DFT results

| compound | symmetry | case | method | remark | average electron effective mass [mₑ] | observed |
|---|---|---|---|---|---|---|
| Al3In2BN6 | Cm, no. 8 | on the lattice of Ga2Al3BN6 | DFT-r2SCAN | - | 0.34 | - |
| InAl6PAs6 | Imm2 | on the lattice of GaAl6PAs6 | DFT-PBE | - | 0.37 | - |
| WAs2O7 | P21/c | +1.6% biaxial strain in the (010) plane | DFT-PBE | - | 1.02 | - |
| AlGa3P4 | Amm2, no. 38 | - | rSCAN | doubtful | 0.46 | - |
| 8H-zinc sulfide | P63mc, no. 186 | - | PBE+U | - | 0.19 | ZnS (phase not stated): electron mass 0.28 m_e (at Γ) |
| TaNbS5 | Pmm2 | - | rSCAN | - | 1.03 | - |
| GaInSe2 | P-3m1, no. 164 | - | PBE+D3(BJ) | - | 0.08 | - |
| GeSi2 | I-4m2 | +2% uniaxial strain along [001], other dimensions held | GFN1-xTB (tight binding) | - | 0.33 | - |
| MgB2ZrO6 | R-3 | -1.5% biaxial strain in the (0001) plane | DFT-PBEsol | doubtful | 2.42 | - |
| YScO3 | P2/m | -0.5% biaxial strain in the (001) plane | DFT (LDA) | - | 1.04 | - |
| t-lanthanum vanadate | - | +1% biaxial strain in the (100) plane | DFT-PBEsol | - | 1.20 | - |
| TiO2 | Fd-3m | - | DFT (LDA) | - | 0.89 | TiO2 (anatase, I41/amd): electron mass 1 m_e (single crystal) |
| aluminum phosphate | I-4, no. 82 | - | DFT-r2SCAN | - | 0.56 | - |
| Al2AsSb | R3m, no. 160 | - | DFT (LDA) | - | 0.10 | - |
| GaInS2 | P-6m2, no. 187 | - | PBE+D3(BJ) | - | 0.16 | - |
| GeSi3O8 | P3 | +0.8% uniaxial strain along [0001] | PBE+D3(BJ) | - | 0.62 | - |
| ZrTi3O8 | Cm | -2% biaxial strain in the (100) plane | revPBE | doubtful | 1.80 | - |
| Cd3SeTe2 | Imm2, no. 44 | +1.5% biaxial strain in the (010) plane, other dimensions held | DFT-r2SCAN | - | 0.08 | - |
| SnSrO2 | P4mm, no. 99 | - | DFT-PBE | - | 0.37 | - |
| magnesium chloride | - | two-dimensional (2D) nanosheet | WC | - | 0.39 | - |
| Ga2In3P5 | I-4m2, no. 119 | -1.2% uniaxial strain along [100] | DFT-PBE | - | 0.06 | - |
| 24R-silicon carbide | R3m, no. 160 | -3% biaxial strain in the (0001) plane | GFN1-xTB (tight binding) | - | 0.58 | unstrained SiC (phase not stated): electron mass 0.6 m_e |
| MnBr2 | C2/m | -0.8% biaxial strain in the (001) plane | r2SCAN+rVV10 | doubtful | 1.65 | - |
| BiKO2 | R-3m, no. 166 | - | DFT-PBEsol | - | 0.34 | - |
| magnesium titanate | P4mm, no. 99 | - | r2SCAN+D3(BJ)-ATM | doubtful | 1.03 | - |
| ZrRb4Se4 | P-43m, no. 215 | +2% biaxial strain in the (110) plane, other dimensions held | DFT-PBE | - | 0.46 | - |
| yttrium orthoaluminate | R32, no. 155 | - | DFT-r2SCAN | - | 0.56 | - |
| Sn2Ge3SiN8 | Cm, no. 8 | +2.4% uniaxial strain along [001], other dimensions held | PW91 | - | 0.14 | - |
| zinc orthostannate | Pbam, no. 55 | +1% biaxial strain in the (001) plane, other dimensions held | DFT-PBE | - | 0.15 | unstrained Zn2SnO4 (Fd-3m): electron mass 0.23 m_e |
| In6Se5S | Cm, no. 8 | - | r2SCAN+D3(BJ) | - | 0.13 | - |
| TiSi3O8 | P3m1, no. 156 | - | DFT-PBEsol | doubtful | 4.38 | - |
| Cd2ZnS2Se | P3m1 | +2.25% biaxial strain in the (0001) plane, other dimensions held | DFT-PBEsol | - | 0.10 | - |